Calculated properties

crystal  system  method  remark  point-defect segregation energy from bulk NiSi (negative if exothermic) [eV]
diffusion of the Ni vacancy along the (110) twin boundary in MnP-type NiSi  -  RPBE  not checked against measurements  -0.40
diffusion of the Si vacancy along the coincidence interface of Pnma NiSi(010) with Ta-terminated WC-type TaN(0001)  5:19 surface unit cells, twist angle 7.4°, in-plane strain in TaN of 3.5% and -3%  PBEsol  the same calculation in r2SCAN missed its lab check; an idealized interface  -0.97
diffusion of the Si self-interstitial along the coincidence interface of Pnma NiSi(010) with two sheets of graphene  graphene strained by 2.4% and 1% to fit a 4:21 surface-cell match at 12.6° rotation  r²SCAN+rVV10  the same calculation in r2SCAN missed its lab check; an idealized interface; the defect's lowest form includes an antisite, and might come apart  -2.97